Computed values

| compound | system | functional | remark | energy of the uncleaved crystal above the bulk monoclinic phase (space group P21/c) [meV per cation] |
|---|---|---|---|---|
| a free-standing (110) film of 5 cation layers cut from polar orthorhombic (Pmn21) HfO2 | indexed on a 3.4 × 5.1 × 3.8 Å cell, in-plane lattice relaxed, with areas as cut, bare | r2SCAN on r2SCAN+rVV10 geometries | not checked against measurements | 125.0 |
| a free-standing (010) film of 4 cation layers cut from polar orthorhombic (Pca21) ZrO2 | polar axis c, with 2 H2O taken up on each face per 27 Å² cell | one-shot HSE06 on r2SCAN+rVV10 orbitals and geometries | not checked against measurements | 62.4 |
| Pca2_1 Hf0.5Zr0.5O2 (011) slab in vacuum (10 cation layers) | bare faces, alternately stacked Hf and Zr planes, polar direction parallel to c | r2SCAN on r2SCAN+rVV10 geometries | not checked against measurements | 54.6 |